Calculated properties

| Formula | Space group | Functional | Bulk modulus K [GPa] | expt. |
|---|---|---|---|---|
| CuGaS2 | P63/mmc | MACE-MPA-0 (machine-learned potential) | 71 | CuGaS2 (chalcopyrite, I-42d): bulk modulus = 96 GPa |